First-principles data

Ba2EuBiO6 [Fm-3m] / r2SCAN+rVV10 / volume 16 Å³/atom
silver zirconium fluoride (Ag6ZrF14) [C2/m] / DFT (r2SCAN) / volume 16 Å³/atom